{"compound": "a free-standing (001) film of 4 cation layers cut from polar orthorhombic (Pca21) Hf0.5Zr0.5O2", "system": "polar axis c, Hf and Zr in alternate planes, with 2 H2O taken up on each face and 1 × (H⁺ taken off on the positive face and H⁺ added on the negative face) per 26 Å² cell", "method": "r2SCAN+rVV10", "remark": "not checked against measurements", "polar displacement in the film's middle as a share of the bulk's (along the bulk's direction) [%]": 107, "polar displacement of the cations relative to the anions in the film's middle (in-plane magnitude) [Å]": 0.007, "polar displacement of the cations relative to the anions in the film's middle (toward the positive face) [Å]": 0.309}
{"compound": "C", "space_group": "Fd-3m", "system": "interstitial H, charge -1, no free-carrier scattering", "method": "PBEsol (partly with r2SCAN force constants) + T-matrix and Boltzmann transport", "remark": "the same calculation in r2SCAN missed its lab check on dopants that give free carriers; from a small supercell, whose images affect the defect strongly", "threshold defect concentration (lowering the lattice thermal conductivity at 300 K by 10%) [cm⁻³]": 5.6e+18, "threshold defect concentration (lowering the lattice thermal conductivity at 300 K by 50%) [cm⁻³]": 8.6e+19}
{"compound": "LiPd2Sn", "space_group": "Fm-3m", "system": "(001) top surface, current in that plane and perpendicular to [110], single crystal with fully diffuse surfaces", "method": "r2SCAN + a Boltzmann size-effect model", "remark": "not checked against measurements; its bulk resistivity comes from a calculation that missed its lab check; the phonons aren't converged; the lattice has imaginary phonons at 295 K in one or more functionals", "thin-film resistivity at 295 K (5 nm thick) [μΩ cm]": 20.0, "thin-film resistivity at 295 K (10 nm thick) [μΩ cm]": 14.9, "thin-film resistivity at 295 K (20 nm thick) [μΩ cm]": 12.0}
{"compound": "tetragonal BTO", "system": "C_i defect", "method": "G0W0 from r2SCAN + r2SCAN relaxation energies", "remark": "the perfect host is probably unstable at 0 K; a lower state may be missing; the host's gap is unsure; the carriers probably lie mostly on the host's atoms; not converged with the cell's size; not checked against measurements", "transition level above valence band (0/-1) [eV]": 2.96}
{"compound": "the reaction N(CH3)2* + H2O* → HN(CH3)2* + OH* on Mo(111)", "method": "RPBE//rev-vdW-DF2", "activation barrier from the separately adsorbed reactants [eV]": 0.34}
{"compound": "amorphous Ta2O5 with 4.7 OH/nm²", "system": "reaction O-H* + RuCpEt(CO)2 → O-Ru(C5H5)(CO)2* + C2H6 (RuCpEt(CO)2 = dicarbonyl(cyclopentadienyl)(ethyl)ruthenium), surface cell area 1.27 nm², p = 10 Pa", "method": "transition-state theory on ωB97M-V//r2SCAN+rVV10", "remark": "r2SCAN+rVV10 missed its lab check on sticking probabilities; one patch of a glass that a learned potential made; the slab has a lower form", "log10 of the net rate per site in s⁻¹, ignoring competing reactions (150 °C)": -1.3, "log10 of the net rate per site in s⁻¹, ignoring competing reactions (250 °C)": -1.4, "log10 of the net rate per site in s⁻¹, ignoring competing reactions (350 °C)": -1.4, "log10 of the net rate per site in s⁻¹, ignoring competing reactions (450 °C)": -1.5}
{"compound": "atomic phosphorus incorporated interstitially just below the (0001)-oriented Ru surface", "system": "1.7 P/nm², most stable site at a depth of 2.15–4.3 Å", "method": "RPBE on rescaled rev-vdW-DF2 geometries", "remark": "the same calculation in rev-vdW-DF2 missed its lab check on pure metals", "absorption energy (P taken from gaseous PH3 minus 3/2 H2, negative if exothermic) [eV]": 3.51, "energy relative to P on the surface [eV]": 5.29}
{"compound": "partially F-substituted Si(100)-(2×1):H (one H per dimer atom, 3.4 H nm⁻² exchanged for F)", "system": "simulation cell with a 1.18 nm² cross-section parallel to the surface", "method": "r2SCAN+rVV10", "remark": "this method missed its lab check on level shifts", "shift of the vacuum level from the unmodified surface (against the potential deep in the slab) [eV]": 0.77}